DFT results

(111) surface of iridium carrying 1.0 F per nm² on the terrace, etch step *IrF3 + *F → IrF4(g) (the Ir is an adatom, and takes F from the terrace), surface area of 1.02 nm² per cell | r2SCAN+rVV10 (remark: a structure isn't fully relaxed) | Bader charge of the reacting Ir atom at the transition state 1.34 e | Bader charge of the reacting F atom at the transition state -0.58 e